{"compound": "cubic Zr3TaC", "space_group": "No. 221", "method": "r2SCAN", "cell length a [Å]": 4.553, "mass density [g cm⁻³]": 8.209, "average nearest-neighbor distance ⟨d_NN⟩ [Å]": 2.465, "average distance d_avg from Zr to the 2 nearest atoms [Å]": 2.277}
{"compound": "NaCaHgSb", "space_group": "F-43m", "method": "r2SCAN", "cell length a [Å]": 7.570, "mass density [g cm⁻³]": 5.902, "average nearest-neighbor distance ⟨d_NN⟩ [Å]": 3.278}
{"compound": "trigonal Pt2ZrS3Se3", "space_group": "No. 156", "system": "pressurized to 2 GPa", "method": "r2SCAN+D3(BJ)", "cell length a [Å]": 3.642, "length of lattice vector c [Å]": 15.75, "mass density [g cm⁻³]": 7.476, "average nearest-neighbor distance ⟨d_NN⟩ [Å]": 2.492, "mean bond length between the Pt site and its 6 nearest neighbours [Å]": 2.446}
{"compound": "rhombohedral MgBi2HfO6", "space_group": "No. 146", "method": "HSE06", "cell length a [Å]": 5.735, "length of lattice vector c [Å]": 14.45, "mass density [g cm⁻³]": 8.675, "average nearest-neighbor distance ⟨d_NN⟩ [Å]": 2.078, "smallest first-neighbour distance of oxygen [Å]": 2.021, "maximum distance from O to its first-shell neighbors [Å]": 2.626}
{"compound": "MgZn4SeTe4", "space_group": "Imm2", "system": "-1.2% uniaxial strain along [001]", "method": "r2SCAN", "cell length a [Å]": 4.327, "b-axis lattice constant [Å]": 4.329, "length of lattice vector c [Å]": 30.14, "mass density [g cm⁻³]": 5.149, "average nearest-neighbor distance ⟨d_NN⟩ [Å]": 2.615, "smallest first-neighbour distance of zinc [Å]": 2.517}
{"compound": "4H-ZnS", "space_group": "P63mc", "system": "at 7.5 GPa", "measured": "ZnS (4H, P63mc) at ambient pressure: a = 3.814, c = 12.46 Å; ZnS (phase not stated) at ambient pressure: density = 4.079 g/cm³ (300 K)", "method": "r2SCAN", "cell length a [Å]": 3.703, "length of lattice vector c [Å]": 12.16, "mass density [g cm⁻³]": 4.482, "average nearest-neighbor distance ⟨d_NN⟩ [Å]": 2.270, "smallest first-neighbour distance of sulfur [Å]": 2.268, "maximum distance from S to its first-shell neighbors [Å]": 2.273}
{"compound": "tetragonal VTaNbC3", "space_group": "No. 99", "method": "r2SCAN", "cell length a [Å]": 3.106, "length of lattice vector c [Å]": 13.12, "mass density [g cm⁻³]": 9.466, "average nearest-neighbor distance ⟨d_NN⟩ [Å]": 2.115}
{"compound": "hexagonal Ni2Co3Pd", "space_group": "No. 187", "system": "-0.5% isotropic strain within the (11-20) plane", "method": "r2SCAN", "cell length a [Å]": 2.541, "length of lattice vector c [Å]": 12.22, "mass density [g cm⁻³]": 9.692, "average nearest-neighbor distance ⟨d_NN⟩ [Å]": 2.462, "smallest first-neighbour distance of cobalt [Å]": 2.446, "maximum distance from Co to its first-shell neighbors [Å]": 2.640}
{"compound": "cubic AuInSn", "space_group": "No. 216", "method": "r2SCAN", "cell length a [Å]": 6.642, "mass density [g cm⁻³]": 9.758, "average nearest-neighbor distance ⟨d_NN⟩ [Å]": 2.876}
{"compound": "MgNiO2", "space_group": "Pmmm", "method": "HSE06", "cell length a [Å]": 2.958, "b-axis lattice constant [Å]": 2.960, "length of lattice vector c [Å]": 4.176, "mass density [g cm⁻³]": 5.223, "average nearest-neighbor distance ⟨d_NN⟩ [Å]": 2.088, "smallest first-neighbour distance of magnesium [Å]": 2.088}
{"compound": "VPd", "space_group": "Pmma", "method": "PBEsol", "cell length a [Å]": 4.322, "b-axis lattice constant [Å]": 2.652, "length of lattice vector c [Å]": 4.760, "mass density [g cm⁻³]": 9.577, "average nearest-neighbor distance ⟨d_NN⟩ [Å]": 2.643, "smallest first-neighbour distance of palladium [Å]": 2.643}
{"compound": "tetragonal IrIn6", "space_group": "No. 123", "system": "pressurized to 1 GPa", "method": "r2SCAN", "cell length a [Å]": 4.572, "length of lattice vector c [Å]": 7.925, "mass density [g cm⁻³]": 8.832, "average nearest-neighbor distance ⟨d_NN⟩ [Å]": 2.892, "smallest first-neighbour distance of indium [Å]": 2.756, "maximum distance from In to its first-shell neighbors [Å]": 3.331}